Simulation summary

Calculations on the vacancy–C complex (Vac<sub>N</sub>–C<sub>N</sub>) in h-BN (P6<sub>3</sub>/mmc, #194) (at the measured lattice, charge +1, spin 1/2, about Cs symmetry, nucleus: B with 2 N at 1.40 to 1.41 Å, 2.85 Å from the atom with the most spin) with HSE06 yield a boron-11 quadrupole coupling constant (QCC) of -4.03 MHz, an EFG asymmetry parameter η of 0.38, a local spin population from Voronoi analysis of -0.002 electrons, an integrated s spin density inside the atomic PAW sphere of -0.001 electrons and a spin-up minus spin-down p occupation in the atom's PAW sphere of -0.001 electrons.